{"compound": "SrInN", "space_group": "#129", "method": "HSE06", "density of states within about 0.4 eV of the Fermi level [states/eV per atom]": 0.115}
{"compound": "A15 Ta3Au", "space_group": "#223", "system": "Ag atom occupying an Au lattice site (Ag_Au), sublattice concentration 1/8", "method": "r2SCAN", "density of states within about 0.4 eV of the Fermi level [states/eV per atom]": 1.071}
{"compound": "Zr6RhBi2", "space_group": "#189", "method": "TM", "density of states within about 0.4 eV of the Fermi level [states/eV per atom]": 0.838}
{"compound": "Sc3Se", "space_group": "#62", "system": "In atom occupying a Sc lattice site (In_Sc) (14-fold site), sublattice concentration 1/24", "method": "r2SCAN+SOC", "density of states within about 0.4 eV of the Fermi level [states/eV per atom]": 0.889}
{"compound": "MgAgSn", "space_group": "I4/mmm", "system": "Au substituting for Ag, 1 in 10", "method": "PBEsol", "density of states within about 0.4 eV of the Fermi level [states/eV per atom]": 0.365}
{"compound": "PtPd6Cu", "space_group": "#225", "system": "neutral Cu vacancy (V_Cu), 32-atom supercell", "method": "PBEsol", "density of states within about 0.4 eV of the Fermi level [states/eV per atom]": 1.376}
{"compound": "TaMoIr2Co4", "space_group": "#38", "system": "neutral Ta vacancy (V_Ta), 32-atom supercell", "method": "r2SCAN", "density of states within about 0.4 eV of the Fermi level [states/eV per atom]": 0.727, "spin polarisation near the Fermi level [%]": -34.73, "net spin moment of the cell [μB]": 17.41, "largest spin moment on one atom [μB]": 1.670}
{"compound": "Ti2Ir2In", "space_group": "#127", "system": "neutral Ir vacancy (V_Ir), 40-atom supercell", "method": "optB88-vdW", "density of states within about 0.4 eV of the Fermi level [states/eV per atom]": 0.690}
{"compound": "ScNi4Zn", "space_group": "#216", "method": "r2SCAN", "density of states within about 0.4 eV of the Fermi level [states/eV per atom]": 0.700}
{"compound": "ordered MgIn0.8Ga0.2", "space_group": "#123", "system": "neutral Mg vacancy (V_Mg) (site 3 of 3), 40-atom supercell", "method": "LDA", "density of states within about 0.4 eV of the Fermi level [states/eV per atom]": 0.387}
{"compound": "NaBa3N", "space_group": "#194", "system": "neutral N vacancy (V_N), 30-atom supercell", "method": "r2SCAN", "density of states within about 0.4 eV of the Fermi level [states/eV per atom]": 0.844}
{"compound": "A15 V3Au", "space_group": "#223", "system": "Sb atom occupying an Au lattice site (Sb_Au), 25% Sb-doped", "method": "HSE03", "density of states within about 0.4 eV of the Fermi level [states/eV per atom]": 0.789}